DFT results

compound; symmetry; case; method; remark; result
SrO3; Aea2; +3% shear strain between [100] and [010]; WC; -; "E_strain 1.268 meV/atom; shear stress τ 0.952 GPa"
beta′-molybdic oxide; P2_1/c; (001)-plane biaxial strain: -1%; CHGNet 0.3.0 (machine-learned potential); doubtful; "E_strain 1.125 meV/atom; mean in-plane stress (negative in compression) -0.829 GPa"